First-principles data

RPBE//r2SCAN+rVV10 predicts that the etch step (*Si)SiBr3 + Br2(g) → *SiBr + SiBr4(g) (Br2 breaking the last Si-Si back bond) on (111) surface of silicon with one H atop every top-layer Si atom (simulation cell with a 1.15 nm² cross-section parallel to the surface) (remark: not checked against measurements) has a binding energy of the reactant on the surface before reaction (negative if bound) of 0.30 eV, an overall reaction energy, separated reactants to separated products of -2.64 eV, an energy change from the separated reactants to the products as adsorbed, desorption not included of -2.47 eV and a product desorption energy of -0.17 eV.